Simulation summary

Li6Si2O7 (space group P-421m); HSE06 hybrid DFT; calculated band gap: 6.71 eV
BaAu8Zn4 (space group I4/mmm); r2SCAN meta-GGA; mean interband ε2 from 800 to 2500 nm: 59